Simulation summary

cubic zirconium oxysulfide by PBE => polycrystalline shear modulus in the Voigt-Reuss-Hill approximation 52.41 GPa, E$_{VRH}$ 138.7 GPa, C11 199.2 GPa, C12 97.12 GPa, C44 53.33 GPa
RbHgCl3 (Pm-3m) by r2SCAN => E$_{f}$ -1.35 eV atom⁻¹
InGaPBi (R3m) by r2SCAN => volume per atom 28.6 Å³ per atom
In5ScN6 (P31m) by PET-MAD-S 1.6 (machine-learned potential) => volume per atom 15.4 Å³ per atom
In$_{2}$AlAsSb$_{2}$ (Imm2), -4.5% biaxial strain in the (001) plane by PBE => mean in-plane stress (negative in compression) -3.457 GPa
TiN (P63/mmc) by SCAN (remark: doubtful: it includes the strain energy of another functional's geometry) => E$_{f}$ -1.87 eV atom⁻¹; vs experiment: TiN (rock-salt (B1), Fm-3m): formation enthalpy -338 kJ/mol (293 K)
CoAu$_{3}$AgCd$_{3}$ (P4mm) by PBE => a-axis lattice constant 4.265 Å, unit-cell parameter c 7.984 Å, density 12.52 g/cm3, mean nearest-neighbor separation 2.877 Å, d$_{min}$(Co–first shell) 2.804 Å, d$_{max}$ from Co to its first coordination shell 3.016 Å
stishovite (silica) (P4$_{2}$/mnm) by PBE => energy relative to the C2221 phase 194.4 meV/atom
Sc$_{3}$TiN$_{4}$ (Pm$\bar{3}$m), +1.5% biaxial strain in the (110) plane by LDA => DOS within ~0.2 eV of E$_{F}$ 0.173 states/eV per atom
Sn$_{2}$ZrPtS$_{4}$Se$_{4}$, 2D form by LAK => electron affinity (EA) 5.29 eV
Sn$_{2}$Ge$_{3}$SSe$_{4}$ (Cm) by LDA (remark: doubtful: it includes the strain energy of another functional's geometry) => E$_{f}$ -0.34 eV atom⁻¹
GeSiO$_{4}$ (Cmmm) by GW (G0W0 from PBEsol) => computed direct band gap 5.571 eV
CdMnSeTe (Cm), +0.75% uniaxial strain along [100] by PBEsol => a-axis lattice constant 7.453 Å, unit-cell edge length b 4.334 Å, unit-cell parameter c 7.529 Å, density 5.414 g/cm3, mean nearest-neighbor separation 2.557 Å, d$_{min}$(Cd–first shell) 2.646 Å
In$_{4}$P$_{2}$NSb (R3m), +0.5% biaxial strain in the (0001) plane by PET-OMat-S (machine-learned potential) => E$_{strain}$ 0.405 meV/atom, mean in-plane stress (negative in compression) 0.489 GPa
InGa$_{3}$N$_{4}$ (Cm), +3% biaxial strain in the (100) plane, other dimensions held by PBE => E$_{strain}$ 25.34 meV/atom, mean in-plane stress (negative in compression) 9.725 GPa
CoCrS$_{2}$Br$_{2}$, 2D form by PBEsol => net magnetic moment μ 0.49 μ_B/atom
ScGe$_{2}$GaTe$_{5}$ (P3m1) by vdW-DF-cx => DOS within ~0.2 eV of E$_{F}$ 0.347 states/eV per atom
SrPbTi$_{2}$O$_{6}$ (P4/mmm), +1.5% biaxial strain in the (001) plane by PET-MAD-S 1.6 (machine-learned potential) (remark: without LO-TO splitting) => highest-frequency Γ mode without LO–TO splitting 731 cm-1
Ba$_{2}$AgSb (Fm$\bar{3}$m), +1% biaxial strain in the (110) plane, other dimensions held by PBE => E$_{strain}$ 1.367 meV/atom, mean in-plane stress (negative in compression) 0.651 GPa
1T-hafnium diselenide, +3.6% shear strain between [11-20] and [0001] by optB88-vdW => direction-averaged hole mass m$_{h}$ (harmonic mean) 0.289 m₀, E$_{strain}$ 1.105 meV/atom, σ$_{shear}$ 0.381 GPa
Pt$_{3}$Cu (Pmmm), at 10 GPa by MEAM (force field) => lowest optical phonon frequency at Γ (imaginary shown as negative) 95.08 cm-1
Pb2ZrTiO6 (P21/c) by SevenNet-0+D3(BJ) (machine-learned potential) => E$_{f}$ -2.44 eV atom⁻¹
MoWS$_{2}$Se$_{2}$ (P$\bar{6}$m2) by PBE (remark: doubtful: it includes the strain energy of another functional's geometry) => E$_{f}$ -0.69 eV atom⁻¹
YAlN$_{2}$ (P3m1), -2.4% biaxial strain in the (0001) plane by HSE06 => computed band-gap energy 3.15 eV